We ran PBEsol on a neutral palladium vacancy (next to 5 Hf, 3 Pd and 4 Si) in HfPdSi (P21/m) (36-atom supercell) and found that its mean density of states in a window of roughly ±0.4 eV centred on EF is 0.342 states/eV per atom.
We ran optB88-vdW on TiSb4 (Cmmm) and found that its mean density of states in a window of roughly ±0.4 eV centred on EF is 0.740 states/eV per atom.
When Pd4Ni2Ge2Si (Amm2) is calculated with optB88-vdW, the mean density of states in a window of roughly ±0.4 eV centred on EF is 0.286 states/eV per atom.
When Cd substituting for Al (12-fold site) in YRhAl5 (P4/mmm) (5% Cd) is calculated with HISS, the mean density of states in a window of roughly ±0.4 eV centred on EF is 0.205 states/eV per atom.